unsupported (101) nanosheet comprising 5 cationic layers of t-Hf<sub>0.5</sub>Zr<sub>0.5</sub>O<sub>2</sub> (P42/nmc), 3 NH<sub>3</sub> adsorbed on each side of the slab per 45 Å² cell, Hf and Zr on alternating planes, indexed to a 3.6 × 3.6 × 5.2 Å bulk cell
functional: LDA on r2SCAN+rVV10 geometries
remark: not checked against measurements; it may have no barrier to the lower form; only metastable
γ<sub>surf</sub> (mean of both faces, relative to the crystal and free NH3 at 0 K): 0.07 J/m²
E<sub>rel</sub> w.r.t. monoclinic P21/c bulk and NH<sub>3</sub>(g) at 0 K: 103.6 meV per cation

α-cristobalite SiO2(101) with 4.9 single silanols per nm², band of the Ru-C stretch of CH bonded to two C and Ru (2 modes per cell) at the reacting site before the step O-Ru(EtCp)* + N2H4 → O-Ru(NHNH2)* + EtCpH (earlier: Ru(EtCp)(dmpd) binds at O-H and loses dmpd as Hdmpd; dmpd = 2,4-dimethylpentadienyl), 1.6 nm² cell
functional: rev-vdW-DF2
remark: such values missed their lab check in r2SCAN+rVV10; less sure, as it couples to atoms that were held
intensity-weighted mean harmonic frequency: 433 cm-1